Calculated properties

compound  symmetry  functional  net spin moment [Bohr magnetons per atom]
La2RhIr3Si4  Ibam  r²SCAN  0.00
Cu2BeRe4O16  I4122  r²SCAN  0.00
Li2BeSi5N8  P1  r²SCAN  0.00
Mg2Te  I-4m2  r²SCAN+rVV10  0.00
CdI2-type TiCl2  P-3m1  r²SCAN+rVV10  0.00
LiCrVO3  C2/m  r²SCAN+U  0.00
LuZnAlGe2  P3m1  r²SCAN  0.00
TlLa2CuO6  R-3  r²SCAN  0.00
Ag2BiTeI3  Pm  r²SCAN+rVV10  0.00
GdPdGe2  Cmcm  r²SCAN  0.00
GdCr2B6  Immm  GGA-PBE  0.72
Ca3ReN3  P63/m  r²SCAN  0.29